{"formula": "triclinic C6H12Li2O12S2", "sg": "P-1", "xc": "r²SCAN + SOC", "band gap Eg including spin-orbit coupling (r2SCAN) [eV]": 3.48}
{"formula": "K2S2", "sg": "P63/mmc", "xc": "r²SCAN + SOC", "band gap Eg including spin-orbit coupling (r2SCAN) [eV]": 1.93}
{"formula": "NH4RbBr2", "sg": "I41/amd", "xc": "r²SCAN + SOC", "band gap Eg including spin-orbit coupling (r2SCAN) [eV]": 4.49}
{"formula": "triclinic C10H6F2N4", "sg": "P-1", "xc": "r²SCAN + SOC", "band gap Eg including spin-orbit coupling (r2SCAN) [eV]": 1.67}
{"formula": "tetragonal Ag3PSe4", "sg": "I-42m", "xc": "r²SCAN + SOC", "band gap Eg including spin-orbit coupling (r2SCAN) [eV]": 0.65}
{"formula": "SrYAlSe4", "sg": "P21/m", "xc": "r²SCAN + SOC", "band gap Eg including spin-orbit coupling (r2SCAN) [eV]": 1.63}
{"formula": "monoclinic F6H2Mg", "sg": "C2/c", "xc": "r²SCAN + SOC", "band gap Eg including spin-orbit coupling (r2SCAN) [eV]": 4.52}
{"formula": "Ba3AsP", "sg": "Cmmm", "xc": "r²SCAN + SOC", "band gap Eg including spin-orbit coupling (r2SCAN) [eV]": 0.36}